formula, space group, system, method, remark, result
amorphous Si3N4 with 4.3 × 10¹⁴ F/cm² and 4.3 × 10¹⁴ NH/cm², -, "etch step (*N)2SiF2 + HF(g) → (*N)SiF3 + *NH (HF breaking the Si-N back bond; once the site has reacted with 1 HF), Si center, neighbors before reaction F (1.58 Å), F (1.58 Å), N (1.72 Å) and N (1.74 Å), scission of the 1.72 Å bond, 1.16 nm² cell", transition-state theory on HSE06-D3(BJ)//r2SCAN+rVV10, "r2SCAN+rVV10 missed its lab check on barriers; its edge-sharing tetrahedra may be unusually reactive; one patch of a glass that a learned potential made; one site of one small amorphous model; the surface is metastable, as it has a lower form", "log10 of the rate of crossing the barrier in s⁻¹ (from the gas at 1 Torr, per free site, 25 °C) -9.9; log10 of the rate of crossing the barrier in s⁻¹ (from the gas at 1 Torr, per free site, 250 °C) -4.6; log10 of the rate of crossing the barrier in s⁻¹ (from the gas at 1 Torr, per free site, 600 °C) -1.7; log10 of the rate constant of crossing the barrier in s⁻¹ (from the adsorbed state, 25 °C) -6.3; log10 of the rate constant of crossing the barrier in s⁻¹ (from the adsorbed state, 250 °C) 1.6; log10 of the rate constant of crossing the barrier in s⁻¹ (from the adsorbed state, 600 °C) 5.7"
B1-phase GaN with Zn occupying 4.17% and Ti occupying 4.17% of cation sites, -, "fully relaxed, single Ga44Zn2Ti2N48 SQS", r²SCAN, not checked against measurements, lattice constant a 4.226 Å
rutile-type TiO2, -, "(111) film, +2% epitaxial strain, C2 structure", r2SCAN+rVV10, not checked against measurements; functionals give different space groups, strain energy relative to the stress-free cell 29.4 meV per formula unit; mean in-plane stress (positive if tensile) 6.9 GPa
gas-phase reaction Li(iPr-fmd) → Li + iPr-fmd, -, "iPr-fmd: N,N'-diisopropylformamidinato", ωB97M-V//PBE0-D3(BJ), not checked against measurements, bond dissociation enthalpy at 298 K 385.6 kJ/mol; Gibbs energy of reaction at 298 K and 1 bar 345 kJ/mol; Gibbs energy of reaction at 500 K and 1 bar 317 kJ/mol; Gibbs energy of reaction at 700 K and 1 bar 288 kJ/mol
CpH adsorbed on Mo/Si-terminated tetragonal MoSi2(110), -, -, detailed balance with unit sticking on r2SCAN+rVV10//rev-vdW-DF2, the same calculation in rev-vdW-DF2 missed its lab check on binding energies, log10 of the desorption rate constant in s⁻¹ (200 °C) -1.4; log10 of the desorption rate constant in s⁻¹ (300 °C) 2.1; log10 of the desorption rate constant in s⁻¹ (400 °C) 4.5
aqueous C6H21N4³⁺, -, "singlet, protonated at amine N ×3; ligand, in any protonation state: triethylenetetramine", B3LYP-D4/C-PCM with no outer waters, -, highest harmonic wavenumber 3504 cm-1
monoclinic HfO2, P21/c, "interstitial Ta atom (Ta_{i}), spin magnetic moments of 0 and 1 μB in charge states +5 and +4, respectively", HSE06, "the same atoms are lower as another defect; an unsure charge correction; the host also self-traps holes; such barriers missed their lab check, and real ones can be far lower", classical capture barrier from the configuration-coordinate curves (hole capture at charge +4) 0.48 eV; Marcus capture barrier (hole capture at charge +4) 0.43 eV
silyl-transfer reaction TiCl4 + SiHCl3 → Ti(SiCl3)Cl3 + HCl in the gas phase, -, -, ωB97X-D3(BJ), -, reaction entropy at 298 K and 1 bar -8.3 J/(mol K); zero-point contribution to the reaction enthalpy -7.3 kJ/mol
adsorbate-free Mo (110) facet, -, "Cl atom (in Cl3Ti; bonded to Ti, and to Mo of the surface) of the adsorbed product of the step TiCl4 → TiCl3* + Cl*, at a coverage of 0.89/nm²", RPBE ΔSCF on r2SCAN+rVV10 geometries, "its lab check passed, but had no case like this; the product may have lower forms", "core-level Cl 2p3/2 binding energy (from the Fermi level, calibrated to one measured line) 199.07 eV"
diamond cubic Si, Fd-3m, "interstitial Ta atom (Ta_{i}), charge 0, spin 1/2, about C3v symmetry, nucleus: Si with 4 Si at 2.32 to 2.35 Å, 4.84 Å from the atom with the most spin", PBEsol on HSE06 geometries, sensitive to the k-mesh; the isotropic part lacks core polarization, isotropic ²⁹Si hyperfine coupling a -38.9 MHz; axial ²⁹Si hyperfine coupling b (A∥ = a + 2b) -3.87 MHz
SiH(a) → H(a) + Si(a) on the (211) face of rhodium precovered with silicon at 20.6 atoms/nm², -, 1.07 nm² of surface per periodic cell, rev-vdW-DF2, "this method missed its lab check on clean surfaces' barriers; the layer has a lower arrangement that the search missed; the barrier may be too high, as the path starts above the reactants' lowest state; counts from the reactant's rearranged layer; the top may be too high, as its layer is in a higher form than the reactant's; a lower path, on which other bonds change too, may exist", "energy of the transition state less that on the clean surface, both relative to the gas 3.41 eV"
(101) surface of α-cristobalite SiO2 with a single-silanol density of 4.9 nm⁻², -, "C atom (in C6H14NSi; bonded to 3 H and Si; one of 2 alike) of the adsorbed product of the step O-H* + SiMe3(NC4H8) → O-SiMe2(NC4H8)* + CH4, at a coverage of 0.61/nm²", HSE06 ΔSCF on r2SCAN+rVV10 geometries, not checked against measurements; the product may have lower forms, core-level C 1s binding-energy shift (relative to C bonded to 3 H and Si in gaseous SiMe3(NC4H8)) 0.32 eV
CaNi2Si, P63/mmc, r2SCAN structure, LAK + Boltzmann transport with a constant mean free path, the same calculation in r2SCAN missed its lab check; so anisotropic that a polycrystal's value can lie far from the mean, apparent carrier density from the size of the mean Hall coefficient at 295 K 5.78 ×10²² cm⁻³; Hall mobility at 295 K per nm of mean free path 1.06 cm²/(V s)
amorphous InGaZnO4 of low density (4.75 g/cm³), -, "Zn atom (bonded to 5 O at 1.91 to 2.35 Å), defect-free, quenched sample 8", HSE06 on r2SCAN geometries, such values missed their lab check; a learned potential made the glass, quadrupole coupling C_Q of ⁶⁷Zn -34.9 MHz
"Pca21-phase ZrO2 with Ce on 12.5% of cation sites, the Ce dopants taking adjacent cation planes normal to the polar phase's c axis in succession", -, "relaxed lattice, Zr28Ce4O64 simulation cell", HSE06, not checked against measurements, theoretical band gap (counting any defect levels) 4.0 eV
reaction Ni(EtCp)2(g) + 2 SiH3N(CH3)2(g) → NiSi2(s) + 2 cyclo[C(CCH2)CHCHCHCH](g) + 2 CH3NCH2(g) + 7 H2(g), -, -, ωB97M-V with measured sublimation enthalpies and rev-vdW-DF2's formation energy of the solid, this method missed its lab check, reaction enthalpy at 298 K 6.68 eV